DFT results

Task: estimate the r²SCAN result for a Zn atom (neighbours O at 1.92, 1.94, 2.02 and 2.03 Å; nearest metal Ga at 3.06 Å; 2.67 Å from the defect) at interstitial H (charge +1; as a hydroxyl; nearest metals Zn at 2.5 Å, Zn at 2.5 Å, In at 2.6 Å, Zn at 2.7 Å and Ga at 3.1 Å) in glassy InGaZnO4 (remark: not checked against measurements; a learned potential made the glass; includes a lasting rearrangement of the glass; without the cell's charged background, about 0.2 eV higher per unit of positive charge; with the core hole its sign may differ).
Answer: initial-state chemical shift of the Zn 1s binding energy from its mean in the defect-free film -0.42 eV and initial-state Zn 1s core-level binding energy shift relative to the same atom in the defect-free structure -0.27 eV

Task: estimate the DD-RSH-CAM result for substitutional W in alpha-germanium.
Answer: nearest-neighbor W-Ge distance (charge state 0) 2.47 Å, Δr(W) from the lattice site, q = 0 0.12 Å, nearest-neighbor W-Ge distance (charge state -1) 2.43 Å and Δr(W) from the lattice site, q = -1 0.01 Å

Task: estimate the optB88-vdW//rev-vdW-DF2 result for the reaction Ru(C6H6)(chd)(g) + SiH3CH3(g) → RuSi(s) + 13/6 C6H6(g) + 7/2 H2(g) (chd: 1,3-cyclohexadiene) (remark: this method missed its lab check, putting depositions too far uphill).
Answer: electronic energy change of the reaction, ΔE -1.52 eV, free energy change of the reaction at 200 °C, 1 bar of each gas -4.03 eV, free energy change of the reaction at 300 °C, 1 bar of each gas -4.46 eV and free energy change of the reaction at 400 °C, 1 bar of each gas -4.90 eV

Q: What does RPBE on rescaled PBEsol geometries give for the close-packed step with a triangular microfacet (type B) between (111) terraces of cobalt disilicide (fluorite structure, unreconstructed, terraces terminated by a complete Si-Co-Si trilayer, single-layer step, from vicinal (221) with terrace width 10.8 Å, third most stable edge termination in PBEsol at mid-range chemical potentials, lowest-coordinated atom 4-fold Co, Si deficit of 1 per period relative to bulk plus terraces) (remark: such dipoles came out smaller than the few measured ones)?
A: The step-induced dipole moment μ per edge repeat (μ > 0 lowers the work function) is 0.541 D.